DFT results

With rev-vdW-DF2, we obtain for monoclinic CuP2 (P21/c) a d_min(Cu-Cu) of 2.467 Å, a minimum Cu-P distance of 2.261 Å and a d_min(P-P) of 2.213 Å. Calculations on hexagonal CuI (P63mc) with rev-vdW-DF2 yield a d_min(Cu-Cu) of 2.743 Å and a minimum Cu-I distance of 2.599 Å. Calculations on Σ3 (111)[1-10] STGB in fcc Cu with r2SCAN yield a smallest Cu-Cu interatomic spacing of 2.53 Å. With rev-vdW-DF2, we obtain for hexagonal CuH (P63mc) a d_min(Cu-Cu) of 2.815 Å, a minimum Cu-H distance of 1.733 Å and a d_min(H-H) of 2.815 Å.